O vacancy near the interface of SiO2 on the polar faces of Al0.25Ga0.75N, 3.0 Å into the amorphous SiO2 from interface 1, the metal face, (0001), of Al0.25Ga0.75N against SiO2, total charge 0, reaction: Si-Si + H2O → Si-OH + H-Si / r2SCAN+rVV10 (remark: one path at one site in one model; may include a change elsewhere in the stack; not checked against measurements) / barrier for the forward reaction: 3.39 eV / reverse barrier: 2.77 eV / E_FS − E_IS: 0.62 eV
the reaction Rh(acac)3* → Rh(CH3C(O)CHC(CH2)O)(acac)2* + H* on Rh(211) precovered with 4.5 Si per nm², 1.78 nm² cell, acac: acetylacetonate / harmonic transition-state theory on RPBE//rev-vdW-DF2 (remark: may be too fast, as any rise to the separated fragments isn't counted) / log₁₀ of the surface reaction probability per collision from the gas phase at 300 °C: -21.9
gas-phase ligand exchange Ta((CH3)3CN)(N(CH3)2)3 + SiH2Cl2 → Ta((CH3)3CN)(N(CH3)2)2Cl + SiH2ClN(CH3)2 / transition-state theory with Eckart tunneling on ωB97M-V//ωB97X-D3(BJ) (remark: not checked against measurements; overstated, as the saddle lies below the reactants) / high-pressure-limit log₁₀(reaction efficiency per collision) at 100 °C: -6.7 / high-pressure-limit log₁₀(reaction efficiency per collision) at 200 °C: -6.8 / high-pressure-limit log₁₀(reaction efficiency per collision) at 300 °C: -6.9 / high-pressure-limit log₁₀(reaction efficiency per collision) at 400 °C: -6.9
gallium arsenide, (Ga_As–H_i) defect complex, charge 0, spin 1/2, about Cs symmetry, nucleus: Ga with 3 As at 2.43 to 2.45 Å, 1 Ga at 2.57 Å and 1 H at 2.74 Å, 2.57 Å from the atom with the most spin / DFT-HSE06 (remark: the isotropic part lacks core polarization) / smallest-magnitude principal value of the ⁶⁹Ga hyperfine tensor: 247 MHz / ⁶⁹Ga A-tensor eigenvalue of intermediate magnitude: 249 MHz / largest-magnitude principal value of the ⁶⁹Ga hyperfine tensor: 456 MHz
amorphous In2O3, O atom (bonded to 3 In; 2.80 Å from the defect) at interstitial H (charge -1; as a hydroxyl; nearest metals In at 2.6 Å, In at 2.7 Å, In at 2.9 Å, In at 3.2 Å and In at 3.2 Å) / HSE06 on r2SCAN geometries (remark: such values missed their lab check; a learned potential made the glass; metals trap two of the electrons, and in HSE06 such forms are almost never as stable as charge +1; includes a lasting rearrangement of the glass) / oxygen-17 quadrupolar coupling C_Q: 6.16 MHz
ZrCl4 adsorbed on chlorinated α-Al2O3(0001), with 5.1 terminal Cl and 5.1 bridging OH per nm², coverage 0.73 per nm², intact / r2SCAN+rVV10 / Q_Bader(adsorbate), net: -0.05 e / adsorbate-induced shift of the vacuum level: -0.25 eV
single adatom of Ir at a step of type A (square microfacet) on Pt(111) / transition-state theory on RPBE with PBEsol's prefactor (remark: the same calculation in r2SCAN+rVV10 missed its lab check on barriers; functionals disagree on its spin) / per-path rate constant for adatom hopping on the terrace at 25 °C: 5.4e+08 s⁻¹ / per-path rate constant for adatom hopping on the terrace at 100 °C: 3.1e+09 s⁻¹ / per-path rate constant for adatom hopping on the terrace at 250 °C: 2.2e+10 s⁻¹ / per-path rate constant for adatom hopping on the terrace at 400 °C: 6.7e+10 s⁻¹
H3O⁺-mediated Si–O bond hydrolysis in Si(GeH3)3–OH (SiGe cluster model) in aqueous solution, microsolvated by 3 extra waters, 1 mol/L etchant, associative route / LC-ωPBE-D3(BJ)/SMD//B3LYP-D4 (remark: this method missed its lab check; probably too high, as the hydronium must stay beside the bond) / ΔG_RC relative to isolated reactants (T = 25 °C): 31.2 kJ/mol / G_rel of the intermediate (adduct, 25 °C, separated reactants as reference): 62.2 kJ/mol / Gibbs free energy of the product complex relative to the separated reactants at 25 °C: 26.0 kJ/mol
Ir(CH2CHCH2)(CO)2* → Ir(CO)2* + CH2CHCH2* on Ir(100) / harmonic transition-state theory on RPBE//rev-vdW-DF2 / log10 k_fwd (s⁻¹) at 200 °C: 11.1 / log10 k_fwd (s⁻¹) at 300 °C: 11.5 / log10 k_fwd (s⁻¹) at 400 °C: 11.7 / log10 of the site-normalized backward rate constant in s⁻¹ at unit coverages, 300 °C: 6.9
solid Ti(C8H14NO2)2(OtBu)2 (C8H14NO2 has SMILES CC1(C)COC(C(C)(C)[O-])=N1), molecular crystal, P21/c, Z = 4 per primitive cell, hypothetical packing taken from the Zr analogue, ordered model of a disordered structure / rev-vdW-DF2 (remark: this method missed its lab check on differences between like compounds; this functional's sublimation energies depend on the pseudopotentials) / sublimation energy excluding zero-point and thermal contributions: 135.3 kJ/mol / sublimation enthalpy at 298 K from the static energy with a −2RT correction: 130.4 kJ/mol / E(unrelaxed isolated molecule) − E(crystal per molecule): 140.0 kJ/mol / energy change upon gas-phase geometry optimization of a molecule extracted from the crystal: -4.7 kJ/mol
amorphous indium gallium zinc oxide with an atomic ratio of In:Ga:Zn = 5:1:3, O atom (bonded to 2 In and 2 Zn; 3.77 Å from the defect) at an O vacancy (charge +2; the missing O was bonded to 1 In and 3 Zn; nearest metals Zn at 2.2 Å, In at 2.2 Å, Zn at 2.3 Å, Zn at 2.3 Å and In at 2.8 Å) / LAK on r2SCAN geometries (remark: such values missed their lab check; a learned potential made the glass; the sign means little, as η is near 1) / oxygen-17 quadrupolar coupling C_Q: -1.65 MHz
bilayer of H-MoSeTe (Te-Mo-Se from the bottom) on H-MoSeTe (Se-Mo-Te from the bottom) in AbA AbA stacking, anion positions in capital letters, lowest atomic plane first / DFT (LDA) (remark: not checked against measurements) / energy relative to AbA BcB stacking: 70.90 meV per unit cell / vertical separation between the closest atomic planes of neighboring layers: 4.211 Å